DFT results

1. (110)-oriented AuCo surface in P4/mmm, 9.8 Å thick film: WC net magnetic moment 0.92 μB/atom
2. Ge2O8SiSn in Pm: DFT (PBEsol) formation energy -1.97 eV/atom
3. Ta3TiC4 in Pm-3m, Zr substituting for Ti, 1 in 4: DFT (PBE) lattice constant a 4.468 Å, mean distance from the doped site to its 6 nearest neighbours 2.287 Å, change in volume per atom 1.345 %
4. HfO8Ti2Zr in Pmm2, neutral oxygen monovacancy (site 5 of 8), 24-atom simulation cell: HSE06 hybrid DFT calculated widest gap near the Fermi level 2.562 eV, calculated gap between filled and empty levels 0.000 eV
5. Al2AsGaInP3 in Cm, zinc at the aluminum position (next to 2 As and 2 P), 1 of 12 replaced: DFT (PBE) calculated widest gap near the Fermi level 1.162 eV, calculated gap between filled and empty levels 0.000 eV
6. In3N8Sc4Y in Pm: DFT (PBE) volume 12.6 Å³/atom
7. Cd4HgMg2Te8Zn in Imm2: DFT (PBE) formation energy -0.52 eV/atom
8. AlB3N4 in P-43m: DFT (PBEsol) volume 7.0 Å³/atom
9. CuPt-ordered InAlP2 in R3m: DFT-LDA (remark: doubtful: it includes the strain energy of another functional's geometry) formation energy -0.39 eV/atom
10. CdHg2Te5Zn2 in Cm, neutral tellurium monovacancy (next to 2 Hg and 2 Zn), 30-atom host supercell, chemical potentials taken from the elemental phases: PET-OMat-S (machine-learned potential) formation energy 1.69 eV
11. InGaAlAs3 in P3m1, (11-20) surface, 6.2 Å film: DFT (PBE) ionization energy 5.00 eV
12. NiFe, (110) film, about 10 Å thick, with Mn for the outermost Fe: DFT (PBE) density of states within about 0.2 eV of the Fermi level 0.801 states/eV per atom, largest spin moment on one atom 3.702 μB